Relaxed structures from a DFT study of interstitial In near the interface of amorphous SiO2 on amorphous InGaZnO4 (model 2)

They can include metastable forms and reference structures, such as a clean host or a free molecule. Learned potentials proposed many of the starting structures, and made any amorphous part.

A periodic cell (Ga20In20O150Si35Zn20), relaxed in r2SCAN:
245
Lattice="11 0 0 0 11 0 0 0 26.7144" pbc="T T T"
O 6.986 1.439 0.146
In 8.387 5.782 0.095
In 0.003 9.03 0.084
Zn 9.031 1.149 0.247
O 3.534 9.054 0.159
O 7.251 3.941 0.522
Zn 10.715 3.517 0.625
O 6.697 6.908 0.747
O 6.802 9.486 0.914
Zn 5.903 0.178 1.006
O 9.756 10.538 1.002
Ga 2.55 10.523 1.124
Zn 2.671 7.556 1.239
O 9.733 7.803 1.301
Zn 2.348 2.546 1.746
O 3.963 6.236 1.697
O 4.236 0.046 1.811
O 9.526 2.404 1.786
O 1.456 9.168 1.815
O 1.008 4.063 2.026
O 9.062 5.318 2.09
O 1.627 0.845 2.175
In 8.491 9.224 2.276
Zn 10.7 6.543 2.36
Zn 10.555 0.724 2.472
In 7.88 3.429 2.585
In 5.716 6.668 2.611
O 1.489 6.824 2.922
O 3.538 3.327 2.969
In 2.834 5.241 3.195
O 6.59 1.995 3.373
O 7.47 7.636 3.46
Ga 4.565 10.255 3.479
O 8.909 10.84 3.519
Ga 1.644 8.569 3.639
O 6.742 5.065 3.654
O 3.548 8.743 3.726
In 0.053 3.583 3.809
Ga 8.481 5.974 3.832
O 6.361 10.179 3.793
Zn 4.801 2.38 4.034
Zn 1.894 0.812 4.299
O 0.124 1.61 4.26
Ga 7.348 0.666 4.447
O 9.13 4.055 4.397
O 4.43 6.25 4.429
O 10.068 6.712 4.405
O 3.854 0.611 4.512
O 0.901 9.984 4.599
O 1.532 4.635 5.067
Zn 6.936 8.668 5.155
Zn 10.013 10.996 5.168
Ga 5.717 5.151 5.349
O 1.803 7.745 5.524
Ga 3.725 7.702 5.486
O 4.566 3.631 5.611
O 8.61 1.327 5.685
O 5.069 8.98 5.986
O 8.442 9.534 6.033
Ga 2.751 3.608 6.114
In 0.239 6.353 6.105
O 6.64 6.749 6.147
O 2.313 1.802 6.245
O 6.17 0.967 6.259
In 8.998 3.248 6.397
O 7.024 4.243 6.429
Ga 1.083 9.468 6.444
In 4.335 0.01 6.513
O 10.979 10.947 6.905
O 9.536 5.315 7.106
O 3.989 6.624 7.051
Zn 6.117 2.7 7.245
O 2.725 9.797 7.176
Ga 7.732 5.828 7.331
Zn 7.85 0.442 7.355
Ga 0.843 1.476 7.372
O 10.843 3.009 7.407
O 10.886 8.3 7.418
Zn 5.534 7.754 7.549
Ga 9.105 8.934 7.618
O 2.799 4.081 7.881
O 8.037 2.335 8.164
O 1.046 6.072 8.166
Ga 2.975 5.898 8.39
O 8.246 7.441 8.353
O 4.349 0.569 8.574
Zn 10.888 4.542 8.579
Zn 3.353 2.465 8.803
O 8.278 10.164 8.751
O 1.651 1.444 9.032
O 5.421 3.005 9.021
O 7.174 5.307 9.083
O 5.327 8.692 9.147
Ga 0.726 7.8 9.187
In 3.359 9.677 9.172
O 2.658 7.535 9.552
O 1.058 9.576 9.744
Ga 8.725 6.263 9.814
Ga 8.539 2.738 9.856
Ga 5.688 4.596 9.912
O 4.107 5.542 9.899
In 7.126 9.061 10.145
O 9.479 4.471 10.151
O 9.965 1.697 10.327
O 10.345 7.211 10.255
In 5.227 1.253 10.392
Ga 0.757 2.058 10.452
O 3.612 2.522 10.814
O 1.092 3.812 10.937
Ga 3.719 7.022 11.118
O 3.538 10.593 11.085
O 7.316 2.09 11.153
O 7.87 7.23 11.16
O 6.061 10.542 11.298
Zn 9.877 0.299 11.61
Ga 2.849 3.927 11.608
O 8.718 9.812 11.701
In 1.619 10.031 11.655
O 5.935 4.713 11.752
Zn 10.576 4.685 11.891
O 5.247 7.779 11.973
O 0.751 0.999 12.051
O 3.002 5.663 12.293
In 9.655 7.953 12.252
O 2.677 8.223 12.28
Zn 6.987 3.377 12.649
In 7.317 0.298 12.688
In 6.71 6.407 12.735
In 4.391 9.582 12.748
O 10.774 6.302 12.867
Zn 1.507 6.925 13.135
O 0.264 9.173 13.194
O 2.748 3.327 13.387
O 8.169 4.738 13.452
O 6.119 1.944 13.598
O 10.412 3.456 13.619
O 9.066 0.713 13.686
In 1.058 2.123 13.82
O 8.176 7.553 13.838
O 2.465 10.516 13.752
O 5.687 10.544 14.145
In 3.551 5.013 14.262
O 5.368 6.132 14.443
Si 1.153 9.86 14.403
Si 9.223 4.113 14.542
Si 5.585 1.038 14.836
O 0.195 0.065 14.972
Si 9.556 0.014 15.064
O 2.22 6.418 15.076
O 4.109 1.435 15.334
Si 8.182 8.123 15.344
O 8.903 9.561 15.253
O 8.291 3.05 15.361
O 4.058 8.194 15.536
O 1.445 8.846 15.617
O 1.636 2.494 15.707
O 9.847 5.033 15.747
Si 5.331 7.191 15.699
O 6.622 8.123 15.818
Si 2.546 7.728 15.987
O 6.605 1.187 16.099
Si 3.138 2.403 16.177
O 3.909 3.941 16.167
O 9.206 0.843 16.391
Si 8.011 1.917 16.469
O 8.953 7.308 16.491
O 5.079 6.213 16.97
Si 9.405 5.873 17.066
Si 4.66 4.726 17.439
O 2.561 7.562 17.58
O 3.124 1.967 17.712
O 5.933 3.875 17.865
O 8.193 5.149 17.866
O 8.059 2.5 17.971
O 10.553 6.15 18.171
O 0.723 0.796 18.431
Si 7.423 3.882 18.508
O 3.633 4.807 18.655
Si 1.984 1.784 18.833
Si 2.582 7.933 19.157
O 1.372 3.203 19.292
O 9.839 9.79 19.27
O 2.996 9.468 19.438
Si 10.841 0.051 19.587
Si 10.859 6.559 19.719
O 1.134 7.545 19.734
O 2.861 1.087 20.006
O 3.65 7.044 19.963
O 7.391 3.905 20.116
Si 3.8 5.457 20.143
O 9.931 1.144 20.384
O 9.696 7.44 20.441
O 0.133 5.177 20.534
Si 2.553 10.592 20.533
Si 9.283 8.998 20.625
O 0.956 10.476 20.626
Si 1.257 4.013 20.692
O 5.268 5.255 20.71
O 2.662 4.756 21.04
O 7.695 9.053 20.991
Si 6.504 4.466 21.364
Si 9.394 0.598 21.825
O 0.986 2.886 21.815
O 7.772 0.545 21.915
O 9.825 9.986 21.852
O 3.195 10.446 21.977
O 5.875 3.262 22.236
O 7.354 5.487 22.247
O 5.653 9.877 22.338
Si 7.242 10.018 22.25
O 10.04 1.528 22.97
Si 4.396 10.614 23.026
Si 0.464 2.277 23.213
O 4.857 1.123 23.346
O 9.626 4.997 23.41
O 8.813 7.414 23.374
Si 8.263 5.886 23.525
Si 5.307 2.644 23.603
O 7.852 9.743 23.733
O 1.391 1.225 24.042
O 3.958 3.381 24.179
O 0.476 3.494 24.255
O 0.945 6.019 24.283
Si 8.875 8.667 24.404
O 3.891 9.94 24.392
Si 10.78 4.911 24.515
O 6.464 2.811 24.738
O 3.221 7.37 24.801
O 7.55 5.633 24.921
O 10.315 9.167 24.855
Si 2.065 6.39 25.393
Si 4.005 8.675 25.384
O 5.589 8.339 25.452
Si 1.218 1.274 25.674
Si 3.471 3.535 25.716
O 8.16 8.175 25.803
O 2.768 4.976 25.909
O 10.231 4.926 26.061
O 10.795 1.835 26.205
O 2.389 2.377 26.256
O 1.552 10.816 26.275
Si 6.377 2.901 26.363
O 1.31 7.159 26.596
Si 6.736 8.256 26.559
O 4.773 3.182 26.658

A periodic cell (Ga40In41O300Si70Zn40, charge +3), relaxed in HSE06:
491
Lattice="11 11 0 -11 11 0 0 0 26.7144" pbc="T T T"
In -2.667 5.693 0.037
In -2.699 16.632 0.048
In -0.004 20.005 0.004
In 0.005 9 0.053
O 3.568 9.042 0.134
O -7.543 9.077 0.073
Zn 8.936 12.12 0.101
O 6.932 12.363 0.076
Zn -2.054 12.061 0.199
O -4.097 12.364 0.152
O -3.77 3.862 0.506
Zn -0.37 14.372 0.538
O -3.808 14.866 0.571
Zn -0.362 3.486 0.67
O -4.29 6.86 0.73
O 6.732 6.862 0.717
O 9.658 10.473 0.821
O -4.221 9.416 0.933
O 6.806 9.41 0.889
Zn 5.841 11.056 0.878
O -1.253 10.504 0.981
Zn -5.179 11.067 0.965
Ga -8.502 10.502 1.097
Ga 2.559 10.51 1.086
Zn 2.709 7.558 1.23
Zn 2.752 18.59 1.242
O -1.211 7.804 1.33
O -1.104 18.77 1.292
Zn 2.293 13.614 1.612
Zn 2.279 2.586 1.732
O 4.016 6.254 1.742
O -1.55 13.329 1.731
Zn 0.036 17.218 1.655
O 4.022 17.279 1.748
O -1.535 2.287 1.764
O 1.491 9.169 1.821
O -6.854 11.021 1.811
O 4.238 11.009 1.822
O 1.444 20.145 1.81
O 0.88 15.118 1.897
O -1.885 16.314 2.023
O 0.889 3.998 2.111
O -1.97 5.303 2.061
O 1.63 11.876 2.086
Zn -0.495 0.625 2.2
In 8.566 9.127 2.153
In -2.473 9.203 2.241
O -9.523 11.86 2.191
Zn -0.243 6.496 2.321
Zn -0.446 11.728 2.394
In -3.07 3.447 2.565
In -5.201 6.643 2.62
In 5.789 6.679 2.587
In -3.07 14.452 2.622
O 1.538 6.819 2.936
O 3.42 14.339 2.927
O 1.458 17.727 2.928
O -7.561 14.316 3.022
In 2.918 5.289 3.251
O 6.612 13.035 3.321
In 2.942 16.292 3.269
O 7.528 7.687 3.389
O 9.062 10.794 3.406
O -4.395 13.052 3.402
O -3.493 7.636 3.466
Ga -6.485 10.235 3.483
Ga 4.592 10.286 3.516
O -2.084 10.798 3.525
Ga 1.685 8.573 3.638
O -4.139 16.136 3.626
Ga 1.539 19.462 3.624
O -4.19 5.058 3.707
O -7.546 8.756 3.742
Ga -2.33 17.069 3.729
Ga -2.467 5.97 3.819
O 3.576 8.777 3.761
O -4.685 10.216 3.751
O 6.404 10.237 3.795
In 0.15 14.615 3.772
Zn 4.788 13.416 3.933
In 0.179 3.544 3.99
Zn -6.207 13.394 4.014
Zn -9.116 11.65 4.122
Zn 1.933 11.779 4.136
Ga 7.512 11.676 4.168
O 0.203 12.642 4.199
O -1.795 3.971 4.386
O -0.879 6.653 4.399
Ga -3.635 11.675 4.394
O -1.749 15.096 4.368
O 4.5 17.29 4.446
O 4.489 6.301 4.465
O -7.207 11.601 4.501
O 3.866 11.659 4.521
O 0.956 10.002 4.606
O 0.829 20.929 4.616
O -1.024 17.869 4.681
O 0.466 1.716 4.898
O 1.638 4.7 5.105
Zn -4.107 8.695 5.09
Zn 6.917 8.688 5.084
Zn -0.902 11.111 5.105
O 1.564 15.621 5.098
Zn 10.015 10.915 5.163
Ga -5.151 16.193 5.278
O 4.529 14.699 5.437
Ga 5.771 16.104 5.379
Ga -7.272 7.721 5.463
Ga 3.762 7.755 5.523
O -6.323 14.723 5.548
O 1.793 18.722 5.528
O 1.824 7.78 5.557
O 8.57 12.284 5.58
O -2.367 12.363 5.619
O -5.941 9.002 5.949
O 5.073 9.062 5.989
O 8.415 9.565 6.027
Ga 2.926 3.777 6.129
In 0.252 6.387 6.132
O 6.679 6.78 6.117
O -2.697 9.568 6.081
Ga 2.812 14.599 6.125
In 0.272 17.258 6.132
O -4.349 6.67 6.176
O -4.832 11.991 6.245
In -2.023 3.223 6.396
O 2.39 12.803 6.398
In -1.959 14.272 6.363
O -3.899 15.254 6.399
Ga 1.146 20.388 6.427
Ga 1.121 9.499 6.458
In -6.657 11.041 6.494
O -8.279 12.941 6.532
O -3.997 4.144 6.564
In 4.213 11.173 6.59
O 6.075 12.025 6.624
Ga 0.92 1.655 6.901
O -0.011 10.98 6.883
O 0.027 21.97 6.964
O -1.468 5.34 7.088
O 3.947 17.735 7.073
O 3.997 6.766 7.166
O -8.281 9.84 7.224
Zn 7.773 11.31 7.2
Zn -3.134 11.407 7.25
O -1.445 16.325 7.215
O -0.096 3.123 7.259
O 2.716 9.828 7.311
Zn -4.817 13.725 7.268
Ga -3.243 16.833 7.292
Ga -3.27 5.774 7.394
O -0.126 8.352 7.431
Ga 0.817 12.511 7.397
O -0.124 14.075 7.364
Zn -5.418 7.74 7.499
Zn 5.627 7.821 7.512
O -0.065 19.314 7.466
Ga -1.886 19.765 7.486
Ga -1.949 8.847 7.552
Zn 6.302 13.632 7.686
O 2.838 4.203 7.893
O 3.004 15.095 7.874
O -2.951 13.307 8.12
O 1.051 6.171 8.202
O 1.108 17.037 8.207
O 8.296 13.218 8.254
O -2.827 18.472 8.338
Ga 2.935 5.991 8.422
O -2.788 7.432 8.373
Ga 3.024 16.906 8.392
Zn -7.695 13.34 8.508
Zn -0.067 4.562 8.578
O -6.594 11.535 8.574
O -2.605 10.157 8.741
O 8.652 10.187 8.671
O 4.138 11.697 8.698
Zn -0.141 15.538 8.691
O -9.61 12.291 8.835
Zn 3.095 13.446 8.851
O -5.648 14.05 9.027
O -3.933 16.379 9.01
O -3.832 5.315 9.144
O -5.576 8.756 9.058
O 5.519 8.826 9.087
In 10.533 11.07 9.075
O 1.402 12.487 9.141
Ga 0.65 7.866 9.24
In -7.478 9.655 9.161
In 3.593 9.677 9.236
Ga 0.676 18.72 9.229
O 5.796 13.914 9.511
O 2.613 7.727 9.647
O 2.583 18.711 9.618
Ga -2.507 13.731 9.828
Ga -2.379 17.237 9.827
Ga -2.263 2.763 9.947
Ga -2.286 6.253 9.858
Ga -5.355 15.659 9.879
O 4.178 16.71 9.868
O 0.643 20.557 9.944
O 0.561 9.641 9.998
Zn -1.139 10.602 9.959
O -1.442 4.501 10.105
O 3.913 5.489 10.051
Ga 5.694 15.649 10.076
In -3.933 8.996 10.247
In 7.232 9.16 10.177
O -1.656 15.431 10.168
O -0.734 18.102 10.205
O -0.733 1.71 10.339
O -0.681 7.179 10.278
Ga 1.202 2.161 10.439
In -5.852 12.319 10.382
O -1.208 12.531 10.364
O -7.749 13.432 10.54
In 4.89 12.284 10.6
Ga 0.528 13.067 10.614
O 1.181 3.984 10.807
O 3.466 13.748 10.771
O 0.874 14.881 10.906
O 6.27 10.88 10.99
O -7.538 10.605 11.069
O -3.802 13.198 11.07
O -3.135 7.198 11.206
O 3.54 10.523 11.198
Ga 3.681 18.067 11.165
O -3.215 18.201 11.158
Ga 3.016 4.182 11.292
Ga 3.509 7.13 11.3
O -4.916 10.653 11.319
O -2.279 9.81 11.45
O 8.635 9.746 11.644
O 8.122 13.276 11.632
In -9.447 10.048 11.732
Ga 2.579 14.989 11.692
O -5.098 15.784 11.692
In 1.518 10.188 11.762
Zn -0.293 4.811 11.859
O -5.714 7.828 11.851
O 5.932 15.779 11.888
O 5.083 7.844 12.044
Zn -0.566 15.761 11.985
O 1.024 1.213 12.085
O 0.918 12.172 12.158
In -1.382 8.048 12.273
In -3.281 11.499 12.324
O 2.907 16.737 12.268
In -1.435 19.011 12.27
O 2.763 5.748 12.37
O -8.268 8.336 12.359
O 2.483 8.308 12.387
Zn -0.961 1.836 12.501
In 7.463 11.321 12.544
In -6.471 9.612 12.66
Zn -4.229 14.406 12.714
In -4.285 6.469 12.838
Zn 7.038 14.464 12.768
O -0.249 17.434 12.829
In -4.389 17.461 12.751
O -0.341 6.385 12.908
O -7.347 14.371 12.902
In 4.17 9.507 13.06
Zn 1.465 18.077 13.239
Zn 1.358 6.995 13.34
O 0.164 9.247 13.272
O 0.328 20.229 13.287
O -0.74 3.548 13.425
O 6.058 12.918 13.384
In -8.546 12.791 13.472
O -4.769 12.755 13.498
O 2.55 14.476 13.454
O -2.996 15.72 13.528
O -2.982 4.887 13.729
O -0.733 14.507 13.651
O -2.899 7.766 13.826
O -8.594 10.719 13.847
O 9.082 11.628 13.783
O -2.876 18.504 13.848
O 2.389 10.502 13.881
O -2.046 11.687 13.872
In 0.891 13.184 13.946
O 5.635 10.578 14.043
In 3.457 4.972 14.234
O -5.543 10.445 14.261
In 3.504 16.097 14.276
O 5.263 6.182 14.437
O -5.724 6.263 14.445
Si -1.783 4.142 14.547
Si 1.044 9.875 14.503
Si -9.879 9.968 14.528
Si -1.918 15.126 14.61
Si 5.536 12.088 14.683
Si -5.362 11.95 14.774
O 2.095 3.119 15.035
O 2.193 6.397 15.141
O 0.145 11.098 15.095
O 2.211 17.523 15.085
Si 9.537 10.935 15.179
Si -1.502 11.01 15.198
O -10.85 11.055 15.197
O 4.064 12.529 15.177
O -6.841 12.599 15.185
O -2.592 2.942 15.305
O 8.967 9.438 15.26
Si -2.819 8.138 15.397
Si -2.894 19.087 15.353
O 3.965 8.247 15.478
O -2.043 9.533 15.474
O -2.787 14.075 15.488
Si 5.267 7.267 15.665
O 6.523 8.248 15.699
O -6.928 8.253 15.689
O 1.343 8.794 15.659
O -1.223 16.075 15.747
O 1.529 19.945 15.681
O -1.05 4.922 15.781
Si -5.679 7.235 15.774
O 1.603 13.523 15.769
O -4.357 8.107 15.917
Si 2.491 7.728 16.028
O 6.521 12.287 15.954
Si -7.744 13.659 16.044
O -4.445 12.146 16.094
Si 3.131 13.423 16.143
Si 2.563 18.782 16.063
O 3.877 14.971 16.155
O -6.871 15.058 16.208
O -2.028 7.181 16.399
Si 7.952 12.886 16.428
O 9.015 11.686 16.483
O -1.838 11.859 16.516
Si -3.065 12.886 16.542
O -2.317 18.213 16.564
O -5.93 6.201 16.987
O 5.112 6.374 17.003
Si -1.559 5.798 17.053
Si -1.609 16.872 17.111
O -8.258 13.036 17.382
Si 4.636 15.723 17.442
Si 4.758 4.886 17.496
O 2.595 7.576 17.609
O 2.507 18.53 17.637
O 3.172 12.921 17.659
O -2.785 5.092 17.839
O 5.91 14.876 17.848
O 7.987 13.469 17.924
O -4.979 15.077 17.968
O -3.094 13.407 18.061
O -2.59 16.018 18.062
O -0.401 17.303 18.096
O -0.442 6.126 18.172
O 0.571 0.835 18.356
O 0.768 11.764 18.411
Si -3.6 3.858 18.478
O 3.651 4.863 18.642
Si -3.526 14.844 18.625
Si -9.159 12.81 18.689
O 3.623 15.801 18.664
Si 2.033 12.752 18.791
Si 2.588 7.919 19.195
O -1.117 9.772 19.243
Si 2.581 18.921 19.205
O 1.309 3.215 19.258
O 1.414 14.164 19.26
O -1.167 20.775 19.251
O -7.993 9.454 19.448
O 3 9.449 19.466
Si -0.132 11.043 19.565
Si 10.782 11.07 19.556
Si -0.148 6.544 19.715
O 1.135 7.514 19.736
O -8.127 12.093 19.706
Si -0.131 17.576 19.683
O 1.146 18.547 19.815
O 3.643 7.033 20.022
O 2.91 12.068 19.969
O 3.663 18.033 19.989
O -3.625 3.889 20.084
Si 3.784 5.443 20.163
O -3.61 14.814 20.225
Si 3.786 16.442 20.153
O -1.074 12.128 20.335
O -1.138 1.14 20.365
O -1.307 7.434 20.422
Si -8.434 10.673 20.42
O 0.113 16.145 20.42
O -1.306 18.426 20.42
O 0.11 5.167 20.547
Si 2.568 10.598 20.531
Si -1.711 8.993 20.58
O 0.971 10.51 20.638
O -10.031 10.586 20.56
Si 1.244 14.997 20.636
Si -1.715 19.981 20.598
Si 1.223 3.997 20.674
O -5.764 16.187 20.739
O 5.24 16.213 20.738
O -3.303 9.047 20.929
O 2.636 4.716 21.017
O 7.703 9.029 20.976
O 2.625 15.757 21.029
Si 6.498 15.429 21.339
Si -4.541 15.402 21.411
O 0.972 2.86 21.795
O -1.19 9.979 21.814
O 9.837 9.976 21.816
Si -1.621 11.586 21.768
Si 9.372 11.576 21.807
O 0.949 13.901 21.787
O -7.768 10.682 21.864
O -3.24 11.529 21.871
O 7.757 11.51 21.925
O 3.215 10.463 21.974
O -3.648 5.445 22.224
Si -3.764 10.002 22.187
Si 7.249 9.977 22.237
O 5.901 14.205 22.206
O 5.665 9.81 22.341
O -5.358 9.876 22.261
O -5.176 14.207 22.288
O -3.707 16.451 22.27
O -0.988 12.515 22.921
O -0.971 1.498 22.953
Si -6.606 10.605 22.96
Si 4.421 10.572 23.011
Si 0.444 2.256 23.186
Si 0.432 13.255 23.162
O -2.212 18.365 23.347
O -1.397 4.97 23.431
O -2.2 7.382 23.364
O 4.919 12.06 23.367
O -1.412 15.961 23.417
Si -2.757 5.862 23.5
O -6.103 12.045 23.484
Si -2.773 16.852 23.51
Si 5.334 13.593 23.565
O -3.175 9.707 23.68
O 7.884 9.709 23.716
Si -5.716 13.591 23.657
O -9.638 12.213 24.048
O 1.356 12.189 23.986
O 3.965 14.308 24.13
O 0.452 3.462 24.246
O -7.183 9.794 24.227
O -7.084 14.308 24.214
O 0.433 14.443 24.246
O 0.924 5.982 24.319
O 0.916 16.966 24.337
Si -2.153 8.648 24.37
O 3.904 9.891 24.371
Si -2.109 19.615 24.363
Si -0.242 4.875 24.525
Si -0.255 15.859 24.506
O 6.47 13.807 24.715
O 3.214 7.327 24.806
O -4.571 13.814 24.792
O -0.641 20.062 24.787
O -3.496 5.622 24.887
O -0.722 9.145 24.851
O -3.499 16.611 24.9
O 3.176 18.291 24.855
Si -7.037 8.633 25.322
Si 2.057 6.359 25.404
O 5.596 8.275 25.428
Si 4.016 8.631 25.357
Si 2.06 17.274 25.431
O -5.458 8.323 25.477
Si 1.187 12.201 25.609
Si 1.16 1.286 25.662
Si 3.435 3.501 25.737
Si 3.469 14.439 25.654
O -2.869 8.169 25.779
O -2.808 19.153 25.783
O 2.76 4.95 25.937
O 2.786 15.876 25.898
O -0.799 4.88 26.071
O -0.806 15.876 26.058
O -0.265 1.824 26.2
O 1.545 10.758 26.235
O -0.242 12.73 26.156
O 2.36 13.311 26.198
O 2.323 2.37 26.299
O -9.521 10.832 26.296
Si 6.35 13.839 26.33
Si -4.688 13.835 26.407
Si -4.279 8.212 26.544
Si 6.758 8.198 26.51
O 1.327 7.138 26.614
O 4.747 14.088 26.625
O -6.288 14.123 26.702
O 1.323 17.965 26.711
